PET-OMat-S (machine-learned potential) gives Hf5Pd2 in I4/mmm an elastic stiffness c44 of 66.28 GPa, an isotropic Poisson ratio (VRH) of 0.316, a speed of sound (longitudinal, polycrystalline) of 3.612 km s⁻¹, a vt (polycrystal) of 1.872 km s⁻¹ and a Debye temperature ΘD from the average sound velocity of 228.7 K.
EAM (force field) predicts that Al4CuPt2 in #139 has an elastic stiffness c44 of 48.90 GPa, an isotropic Poisson ratio (VRH) of 0.335, a speed of sound (longitudinal, polycrystalline) of 4.234 km s⁻¹, a vt (polycrystal) of 2.111 km s⁻¹ and a Debye temperature ΘD from the average sound velocity of 286.7 K.
MACE-MPA-0 (machine-learned potential) gives SnCdBeGeP4 in #82 an elastic stiffness c44 of 34.71 GPa, an isotropic Poisson ratio (VRH) of 0.303, a speed of sound (longitudinal, polycrystalline) of 4.945 km s⁻¹, a vt (polycrystal) of 2.630 km s⁻¹ and a Debye temperature ΘD from the average sound velocity of 313.5 K.
MACE-MPA-0 (machine-learned potential) predicts that UGeS in #139 has an elastic stiffness c44 of 64.09 GPa, an isotropic Poisson ratio (VRH) of 0.204, a speed of sound (longitudinal, polycrystalline) of 4.269 km s⁻¹, a vt (polycrystal) of 2.604 km s⁻¹ and a Debye temperature ΘD from the average sound velocity of 316.6 K.
GGA-PBEsol gives ScSiO in #166 an elastic stiffness c44 of 86.62 GPa, a median energy of optical transitions of 3.389 eV, an isotropic Poisson ratio (VRH) of 0.256, a speed of sound (longitudinal, polycrystalline) of 8.000 km s⁻¹, a vt (polycrystal) of 4.579 km s⁻¹ and a Debye temperature ΘD from the average sound velocity of 622.6 K.
PET-MAD-S 1.6 (machine-learned potential) gives ZrTiGe2Se2 in P4mm an elastic stiffness c44 of 65.65 GPa, an isotropic Poisson ratio (VRH) of 0.236, a speed of sound (longitudinal, polycrystalline) of 5.241 km s⁻¹, a vt (polycrystal) of 3.082 km s⁻¹ and a Debye temperature ΘD from the average sound velocity of 386.3 K.
PET-OMAD-S (machine-learned potential) gives In4Ag3 in #166 an elastic stiffness c44 of 9.53 GPa, an isotropic Poisson ratio (VRH) of 0.429, a speed of sound (longitudinal, polycrystalline) of 2.879 km s⁻¹, a vt (polycrystal) of 1.014 km s⁻¹ and a Debye temperature ΘD from the average sound velocity of 124.4 K.
PET-OMat-S (machine-learned potential) gives Mn6O in #162 (remark: doubtful: it relaxed to a cell whose proportions differ from the given one's by over 8%) an elastic stiffness c44 of 29.92 GPa, an isotropic Poisson ratio (VRH) of 0.256, a speed of sound (longitudinal, polycrystalline) of 4.568 km s⁻¹, a vt (polycrystal) of 2.614 km s⁻¹ and a Debye temperature ΘD from the average sound velocity of 336.2 K.